We ran PET-MAD-S 1.6 (machine-learned potential) on Ag6Mg2B (space group Fm-3m, #225) and found that its lowest ω_opt(Γ) (< 0 if imaginary) is 52.88 cm^-1.
When BiAuBa2 (space group Fm-3m, #225) is calculated with PBEsol+D3(BJ), the lowest ω_opt(Γ) (< 0 if imaginary) is 42.09 cm^-1.
When tetragonal strontium molybdate (+4.5% biaxial (100) strain at constant perpendicular cell length) is calculated with r2SCAN, the lowest ω_opt(Γ) (< 0 if imaginary) is 90.09 cm^-1, the orientationally averaged electronic relative permittivity ε_r,∞ is 3.254 and the long-wavelength index of refraction (isotropic average) is 1.804. As measured, unstrained SrMoO4 (scheelite, I41/a) has a refractive index of 1.94 (single crystal).
We ran PBEsol on Mg3Cd4Se2Te5 (space group R3m, #160) and found that its lowest ω_opt(Γ) (< 0 if imaginary) is 16.62 cm^-1.
We ran PET-OMat-S (machine-learned potential) on HfZr3Pt2 (space group P4mm) and found that its lowest ω_opt(Γ) (< 0 if imaginary) is 64.09 cm^-1.
We ran HSE06 on wurtzite SiGe (space group P6_3mc, #186) (sheared by +3.6% between the [11-20] and [0001] axes) and found that its lowest ω_opt(Γ) (< 0 if imaginary) is 76.82 cm^-1.
When Al3Ni5 (space group Im-3m, #229) is calculated with PBEsol, the lowest ω_opt(Γ) (< 0 if imaginary) is -56.47 cm^-1.
We ran HSE06 on NiV3Ta2 (space group R-3m, #166) and found that its lowest ω_opt(Γ) (< 0 if imaginary) is 120.3 cm^-1.
When YAgMgCa (space group F-43m, #216) (under uniaxial strain of +2.4% in the [110] direction) is calculated with HSE06, the lowest ω_opt(Γ) (< 0 if imaginary) is 59.18 cm^-1.
When Nb4Ta3 (space group I4/mmm, #139) is calculated with PET-OMAD-S (machine-learned potential), the lowest ω_opt(Γ) (< 0 if imaginary) is 37.57 cm^-1.
When AgNi3Mn2 (space group P4/mmm, #123) is calculated with PBEsol, the lowest ω_opt(Γ) (< 0 if imaginary) is 119.2 cm^-1.
We ran PBEsol on Al2In2P3As (space group P-4m2, #115) (uniaxial [110] strain of +3%, laterally clamped) and found that its lowest ω_opt(Γ) (< 0 if imaginary) is 51.60 cm^-1.
When BeO (space group P42/mnm) (+4.5% biaxial strain in the (110) plane, other dimensions held) is calculated with PBEsol, the lowest ω_opt(Γ) (< 0 if imaginary) is 199.2 cm^-1, the orientationally averaged electronic relative permittivity ε_r,∞ is 3.084 and the long-wavelength index of refraction (isotropic average) is 1.756. Experimentally, unstrained BeO (P63mc) has an electronic permittivity of 3 (optical dielectric constant). Experimentally, unstrained BeO (hexagonal, P63mc) has a refractive index of 1.72 (at 589 nm).
We ran PET-OMat-S (machine-learned potential) on CuNiH3 (space group Pm-3m) and found that its lowest ω_opt(Γ) (< 0 if imaginary) is 102.9 cm^-1.
When C (carbon) (space group Fd-3m, #227) (under uniaxial strain of -1.5% in the [110] direction) is calculated with PBEsol, the lowest ω_opt(Γ) (< 0 if imaginary) is 1310 cm^-1, the lattice thermal conductivity at 300 K, averaged over x, y and z is 2490 W m-1 K-1 and the average κ_L at 300 K (isotopically pure) is 3404 W m-1 K-1. Experiment gives unstrained C (diamond, Fd-3m) a thermal conductivity of 2000 W/(m K) (type I).
We ran HISS on anti-CdCl2-type diyttrium carbide and found that its lowest ω_opt(Γ) (< 0 if imaginary) is 130.7 cm^-1.
When CdAgKS2 (space group P2/c, #13) is calculated with PBEsol, the lowest ω_opt(Γ) (< 0 if imaginary) is 23.79 cm^-1, the orientationally averaged electronic relative permittivity ε_r,∞ is 5.020 and the long-wavelength index of refraction (isotropic average) is 2.240.
We ran LDA on BaAs2Sb (space group C2/m, #12) and found that its lowest ω_opt(Γ) (< 0 if imaginary) is 29.19 cm^-1.
We ran HISS on BiY2O2 (space group I4/mmm, #139) (under uniaxial strain of +1.5% in the [100] direction) and found that its lowest ω_opt(Γ) (< 0 if imaginary) is 57.17 cm^-1.
We ran HSE06 on Pt5Hf (space group Cmmm, #65) and found that its lowest ω_opt(Γ) (< 0 if imaginary) is 95.60 cm^-1.
We ran r2SCAN on GaScO3 (space group Pcca, #54) and found that its lowest ω_opt(Γ) (< 0 if imaginary) is 91.20 cm^-1, its orientationally averaged electronic relative permittivity ε_r,∞ is 4.028 and its long-wavelength index of refraction (isotropic average) is 2.007.
We ran r2SCAN on Cu2NiSc3 (space group Cmmm, #65) ((001)-plane biaxial strain: +3%) and found that its lowest ω_opt(Γ) (< 0 if imaginary) is 32.42 cm^-1.
When CrB (space group Cmcm) (+2.4% shear strain between [100] and [010]) is calculated with HSE06, the lowest ω_opt(Γ) (< 0 if imaginary) is 278.8 cm^-1.
When Ga6N5As (space group P31m, #157) is calculated with r2SCAN, the lowest ω_opt(Γ) (< 0 if imaginary) is 117.2 cm^-1, the lattice thermal conductivity at 300 K, averaged over x, y and z is 52.34 W m-1 K-1, the lattice thermal conductivity κ_⊥ (normal to c) at 300 K is 50.45 W m-1 K-1, the c-axis lattice thermal conductivity at 300 K is 56.13 W m-1 K-1 and the average κ_L at 300 K (isotopically pure) is 55.12 W m-1 K-1.
When RhGaLi2O4 (space group P2/m, #10) is calculated with SevenNet-0 (machine-learned potential), the lowest ω_opt(Γ) (< 0 if imaginary) is 118.1 cm^-1.
We ran EAM (force field) on Ag2Pt5Pd (space group Immm, #71) (under uniaxial strain of +1.6% in the [001] direction) and found that its lowest ω_opt(Γ) (< 0 if imaginary) is 64.63 cm^-1.
When Zn8Se3Te5 (space group P3m1) is calculated with PBEsol, the lowest ω_opt(Γ) (< 0 if imaginary) is 21.42 cm^-1, the lattice thermal conductivity at 300 K, averaged over x, y and z is 8.752 W m-1 K-1, the lattice thermal conductivity κ_⊥ (normal to c) at 300 K is 9.472 W m-1 K-1, the c-axis lattice thermal conductivity at 300 K is 7.312 W m-1 K-1 and the average κ_L at 300 K (isotopically pure) is 9.059 W m-1 K-1.
We ran HISS on Al3TaCo2 (space group Cmmm, #65) and found that its lowest ω_opt(Γ) (< 0 if imaginary) is -45.20 cm^-1.
When CdAsO2Cl (space group P2_1/m, #11) is calculated with r2SCAN (remark: doubtful: two programs disagree under PBEsol), the lowest ω_opt(Γ) (< 0 if imaginary) is -221.2 cm^-1.
When Rb3AsO4 (space group P63) is calculated with HSE06, the lowest ω_opt(Γ) (< 0 if imaginary) is 39.50 cm^-1.
We ran r2SCAN on Pb3Hg5S6Se2 (space group P3m1) (on the lattice of Cd3Hg5S6Se2) and found that its lowest ω_opt(Γ) (< 0 if imaginary) is -45.80 cm^-1.
We ran MEAM (force field) on wurtzite AlN (space group P63mc) and found that its lowest ω_opt(Γ) (< 0 if imaginary) is 195.4 cm^-1.